{"formula": "orthorhombic NiCoGeSi(010)", "sg": "Pmc2_1, #26", "case": "5.8-Å-thick slab", "xc": "r2SCAN", "work function [eV]": 4.3}
{"formula": "CoWP", "sg": "Pnma", "case": "(001) surface, 6.7 Å film", "xc": "r2SCAN+SOC", "work function [eV]": 4.3}
{"formula": "monoclinic VNbSnS6", "sg": "Cm, #8", "case": "2D form, 1-layer slab", "xc": "PBE", "work function [eV]": 5.9}
{"formula": "AgAl", "sg": "P-3m1", "case": "(10-10) surface, 10.3 Å film", "xc": "WC", "work function [eV]": 4.3}